Calculated properties

* LaPt₄CuGa₂ (R-3m), (11-20) surface, 6.4 Å film: rev-vdW-DF2 electron work function 4.6 eV
* La₂CrGa₆ (Fm-3m), (1 1 0) surface, 6.3 Å film: r²SCAN (remark: not the ground state) electronic DOS in a window of about ±0.2 eV centered on the Fermi energy 0.468 states/eV per atom, spin polarization near E_F 9.78 %, largest single-site spin moment (m_max) 3.822 Bohr magnetons